Q: What does DD-RSH-CAM give for F on O's site in ceria (CeO2) (space group Fm-3m) (remark: further charges may be stable)?
A: The transition level ε(1+/0) measured from the VBM is 3.34 eV and the transition level ε(1+/0) measured down from the CBM is 1.60 eV.

Q: What does r2SCAN+U give for CeB2O4Cl (001) (space group P-1, triclinic) (terminated by Cl over Ce, from the bulk band edges)?
A: The E_vac − E_VBM is 6.35 eV.

Task: estimate the r2SCAN with HSE06 band edges result for a scandium antisite on the bismuth site (Sc(Bi)) in Sr2BiScO6 (space group P21/c, monoclinic).
Answer: zero-phonon line for electron capture in charge state -1 2.38 eV, structural relaxation energy after a defect of charge -1 captures an electron 0.92 eV, average phonon energy for electron capture in charge state -1 55 meV, lower bound on the HR factor for electron capture at charge -1 16.7, classical ΔE_b for nonradiative electron capture at charge -1 0.58 eV and free-to-bound emission peak (radiative electron capture, initial q = -1) 1.46 eV

Q: What does r2SCAN meta-GGA give for a dilute V solute in MnCoP (space group Pnma) (remark: it replaces Mn)?
A: The solution energy referenced to the solute chemical potential at saturation is 0.22 eV, the volume difference relative to the pure host is 0.8 Å³ per solute atom and the magnetic moment of the solute atom is 0.3 Bohr magnetons.

Q: What does r2SCAN meta-GGA give for CoSi2 (001) (space group Cmce, orthorhombic) (terminated by 2 Si over Si and, on the other side, terminated by Si over 2 Co)?
A: The surface energy averaged over both terminations is 2.32 J/m2 and the mean surface stress (f_xx + f_yy)/2 (tension positive) is 0.7 N/m.

Task: estimate the r2SCAN+rVV10 with HSE06 band edges result for N on Te's site in AgCuGa2Te2Se2 (space group C2) (in the growth that favours it most).
Answer: E_form at the VBM (q = 0) 2.72 eV and E_form at the VBM (q = -1) 2.76 eV

Task: estimate the r2SCAN meta-GGA result for a randomly mixed alloy of Ir0.492Pt0.508 (space group Fm-3m, cubic).
Answer: ΔH_mix 66.0 meV per atom, interaction parameter of mixing Ω_mix 0.264 eV per shared site, theoretical density 21.81 g/cc and volume in excess of the Vegard's law prediction 0.0 %

Q: What does r2SCAN+rVV10 give for Sr10Bi4O3 (101) (space group I4/mmm, tetragonal) (terminated by SrO over Sr, SrO and Sr)?
A: The E_vac − E_F is 2.75 eV.

Task: estimate the HSE06 hybrid DFT result for SrGe4O9 (10-10) (space group P321, trigonal) (terminated by GeO (out of GeO2) over O (out of GeO2) and O, from the bulk band edges).
Answer: electron affinity (EA) 3.94 eV

Task: estimate the r2SCAN with HSE06 band edges result for Zn on In's site in AgZn3InS5 (space group P1) (site 1a at 0.5 0.74 0.2) (remark: further charges may be stable).
Answer: number of unpaired electrons in the 0 charge state 1 and number of unpaired electrons in the -1 charge state 0.00

Q: What does r2SCAN with HSE06 band edges give for carbon substituting for phosphorus (C(P)) in Ga3AlP4 (space group I-42m, tetragonal)?
A: The transition level ε(0/1-) measured from the VBM is 0.07 eV and the transition level ε(0/1-) measured down from the CBM is 2.22 eV.

Q: What does r2SCAN meta-GGA give for the (110) surface of YPtSb (space group F-43m) (ending in YPtSb over YPtSb, from the bulk band edges)?
A: The E_vac − E_VBM is 3.71 eV.